A neutral lithium vacancy defect in monoclinic Ca2LiO6Ru (P2_1/c) (40-atom simulation cell) was studied in HISS, where its total spin moment ms of the cell equals 3 μB and its maximum site-projected spin moment equals 0.658 μB.